Calculated properties

crystal & space group & theory & remark & ΔH_f [eV/atom] & measured \\
\hline
monoclinic Ba₂SrIn₂As₄ & #12 & r2SCAN meta-GGA & - & -1.06 & - \\
AlB2P2As & C2 & r2SCAN meta-GGA & - & -0.27 & - \\
rhombohedral Co₄PtNi₃ & #160 & r2SCAN meta-GGA & - & 0.03 & - \\
RbKTlFeO4 & I-4 & r2SCAN meta-GGA & not the ground state & -1.42 & - \\
tetragonal Pb₄SnSeTe₄ & #107 & r2SCAN+SOC & doubtful: it includes the strain energy of another functional's geometry & -0.40 & - \\
hexagonal Ni₃GeSi & #187 & SevenNet-0 (machine-learned potential) & - & -0.41 & - \\
tetragonal Nb₅Al₃ & #140 & HSE06 hybrid DFT & doubtful: it includes the strain energy of another functional's geometry & -0.35 & - \\
tetragonal Sr₄Mg₃Ag & #123 & DFT-LDA & doubtful: it includes the strain energy of another functional's geometry & -0.12 & - \\
Nb4NiP & P4/mcc & PET-OMat-S (machine-learned potential) & - & -0.45 & - \\
tetragonal mercury sulfide & #136 & r2SCAN meta-GGA & - & -0.20 & HgS (phase not stated): formation enthalpy = -58.2 kJ/mol (298 K) \\
Pd5SnTeSe & Cmmm & DFT-LDA & doubtful: it includes the strain energy of another functional's geometry & -0.38 & - \\
Na2Cu2ZrS4 & C2/m & mBEEF & doubtful: it includes the strain energy of another functional's geometry & -1.16 & - \\